DFT results

Cd3AsCl3 in Pnma by r²SCAN+rVV10 -> shear modulus G 11 GPa, Young's modulus E 29 GPa
spinel LiCrGeO<sub>4</sub> in Imma, no. 74 by Boltzmann equation in r²SCAN (remark: without scattering by spins) -> ratio of maximum to minimum directional lattice thermal conductivity at 300 K from the Boltzmann transport equation with the r2SCAN functional 1.16, lowest directional κ<sub>L</sub> at 300 K (r2SCAN, phonon BTE) 24.55 W/(m K), orientationally averaged κ<sub>lat</sub> at 300 K from r2SCAN 27.04 W/(m K)
CaGe3Se4 in Pm, (001) surface by r2SCAN meta-GGA -> surface energy per unit area 0.29 J/m²
AgGaTeSe in I212121 by strained cells' levels (r²SCAN, without spin-orbit coupling) -> hole deformation potential 2.5 eV
Sc<sub>2</sub>PdGe in P2<sub>1</sub>/m, no. 11 by r²SCAN, from the Fermi surface -> ⟨ω<sub>p</sub>⟩ 1.75 eV
Y<sub>4</sub>Ge<sub>3</sub> in I-43d, no. 220 by DFT (PBEsol) -> density 5.71 g/cc, E<sub>hull</sub> (compound itself excluded from the hull) -10 meV/atom, Fermi-level density of states 0.09 per eV per atom
Na<sub>2</sub>ZrS<sub>3</sub> in C2/m, no. 12 by r2SCAN meta-GGA -> V/N 20.9 A^3/atom
Sc<sub>5</sub>N<sub>4</sub> in C2/m, no. 12, spin-orbit: if heavy by phonons alone in r²SCAN, at 300 K -> ρ<sub>ph</sub>(300 K) from r2SCAN with any SOC correction 18.53 μΩ·cm, electron MFP at 300 K (r²SCAN, incl. SOC correction if any) 13.9 nm
BiP<sub>5</sub> in P2<sub>1</sub>, no. 4 by HSE06 hybrid DFT -> calculated energy gap 0.24 eV
Na<sub>3</sub>Cu<sub>2</sub>FeO<sub>6</sub> in C2/m, no. 12 by r²SCAN+U -> frequency of the highest optical mode at q = 0 neglecting LO–TO splitting 559 cm-1, IR intensity ratio I<sub>max</sub>/ΣI 40 %, integrated intensity of the strongest infrared band 2537 km/mol per formula unit, total IR intensity per unit volume 51.07 km/mol per Å³, frequency ω of the phonon with the highest infrared intensity 368 cm-1
Zr2NiGe2 in C2/m by G0W0 from r²SCAN -> hot-electron lifetime at 2 eV (G0W0) 7.2 fs, inelastic mean free path of electrons at 2 eV from one-shot GW 2.3 nm, inelastic mean free path of electrons at 5 eV from one-shot GW 0.5 nm, quasihole lifetime at 2 eV from one-shot GW 5.6 fs, inelastic scattering length of holes at 2 eV in the G0W0 approximation 0.7 nm
MgIn<sub>2</sub>SnO<sub>6</sub> in R3, no. 146, carriers: holes by a model fitted to full electron-phonon transport (PBEsol, on bands fitted to HSE06's) -> peak directionally averaged thermoelectric power factor for holes, predicted by a model fit to full matrix elements 16 μW/(cm K²)
YFe<sub>3</sub> in R-3m, no. 166 by r2SCAN meta-GGA -> heat of formation 0.01 eV/atom
Be2Sn2AsP3 in C2, (110) surface by r²SCAN+rVV10 (remark: may be polar) -> surface energy per unit area 1.17 J/m²
Bi2Te in P-3m1 by HSE06 hybrid DFT -> calculated energy gap 0.00 eV
BaSrCoN<sub>2</sub> in C2/m, no. 12 by HSE06 hybrid DFT -> calculated energy gap 1.55 eV